Relaxed structures from a DFT study of gaseous AsMe2(NEt2); name: (diethylamino)dimethylarsine

They can include metastable forms and fragments. An ion may have rearranged or come apart. Learned potentials proposed many of the starting structures.

The neutral form of AsMe2(NEt2) (1 As, 6 C, 16 H and 1 N atoms, singlet), relaxed in ωB97X-D3(BJ):
24
pbc="F F F"
As 0.38 -0.855 1.536
C 2.324 -0.674 1.524
H 2.598 0.272 2.011
H 2.741 -0.694 0.506
H 2.756 -1.507 2.098
C 0.297 -2.432 0.37
H 0.662 -3.3 0.94
H -0.745 -2.624 0.076
H 0.914 -2.318 -0.533
C -2.531 0.315 -0.021
C -1.373 1.091 0.609
N -0.044 0.527 0.385
C 0.393 0.455 -1.003
C 0.456 1.82 -1.685
H -2.563 -0.719 0.36
H -2.447 0.269 -1.118
H -3.495 0.792 0.219
H -1.386 2.134 0.246
H -1.525 1.149 1.698
H -0.243 -0.225 -1.607
H 1.401 0.014 -1.015
H 0.912 1.726 -2.684
H -0.543 2.262 -1.822
H 1.061 2.521 -1.09

The cation of AsMe2(NEt2) (1 As, 6 C, 16 H and 1 N atoms, charge +1, doublet), relaxed in ωB97X-D3(BJ):
24
pbc="F F F"
As 0.51 -1.203 0.877
C -0.392 -0.702 2.508
H -1.452 -0.982 2.464
H -0.279 0.375 2.696
H 0.085 -1.268 3.322
C 2.326 -0.59 1.144
H 2.769 -1.242 1.91
H 2.91 -0.689 0.22
H 2.325 0.45 1.495
C -2.444 -0.815 -0.81
C -1.562 0.343 -0.338
N -0.14 -0.006 -0.332
C 0.613 0.26 -1.563
C 1.119 1.702 -1.594
H -2.38 -1.671 -0.12
H -2.15 -1.156 -1.814
H -3.493 -0.486 -0.852
H -1.676 1.211 -1.005
H -1.848 0.665 0.673
H -0.047 0.055 -2.42
H 1.454 -0.447 -1.625
H 1.656 1.878 -2.537
H 0.289 2.422 -1.538
H 1.808 1.899 -0.761

The neutral form of AsMe(NEt2) (1 As, 5 C, 13 H and 1 N atoms, doublet), relaxed in ωB97X-D3(BJ):
20
pbc="F F F"
As -1.087 0.192 1.766
C 0.012 1.735 2.259
H -0.036 2.545 1.516
H 1.063 1.445 2.41
H -0.382 2.118 3.212
C -0.178 1.525 -1.446
C 0.619 0.558 -0.569
N -0.219 -0.311 0.241
C -0.699 -1.526 -0.407
C 0.33 -2.655 -0.385
H -0.852 0.98 -2.126
H 0.493 2.149 -2.058
H -0.799 2.189 -0.823
H 1.267 -0.074 -1.202
H 1.3 1.122 0.085
H -1.616 -1.857 0.109
H -0.999 -1.304 -1.448
H -0.061 -3.552 -0.891
H 0.582 -2.919 0.653
H 1.261 -2.359 -0.895

The cation of AsMe(NEt2) (1 As, 5 C, 13 H and 1 N atoms, charge +1, singlet), relaxed in ωB97X-D3(BJ):
20
pbc="F F F"
As -0.523 0.43 1.655
C 1.032 1.503 2.026
H 0.948 2.482 1.526
H 1.958 1.007 1.701
H 1.064 1.663 3.113
C 1.87 -0.438 -0.999
C 0.757 0.601 -0.908
N -0.356 0.142 -0.049
C -1.367 -0.668 -0.768
C -2.461 -1.253 0.104
H 2.32 -0.635 -0.013
H 2.661 -0.069 -1.668
H 1.503 -1.392 -1.406
H 1.136 1.554 -0.521
H 0.328 0.803 -1.901
H -1.795 -0.015 -1.546
H -0.815 -1.468 -1.287
H -3.136 -1.844 -0.531
H -3.067 -0.474 0.592
H -2.059 -1.927 0.878

The anion of AsMe(NEt2) (1 As, 5 C, 13 H and 1 N atoms, charge -1, singlet), relaxed in ωB97X-D3(BJ):
20
pbc="F F F"
As 1.387 -0.772 0.893
C 2.176 -1.7 -0.687
H 1.469 -2.386 -1.185
H 3.036 -2.295 -0.329
H 2.544 -0.978 -1.436
C -0.182 2.22 1.454
C 0.204 1.69 0.065
N 0.099 0.255 -0.117
C -1.276 -0.212 -0.077
C -1.44 -1.566 -0.76
H -1.236 2 1.694
H 0.452 1.741 2.218
H -0.041 3.315 1.518
H -0.429 2.201 -0.696
H 1.25 1.974 -0.138
H -1.677 -0.296 0.959
H -1.918 0.532 -0.597
H -1.12 -1.508 -1.814
H -0.806 -2.306 -0.245
H -2.491 -1.907 -0.721
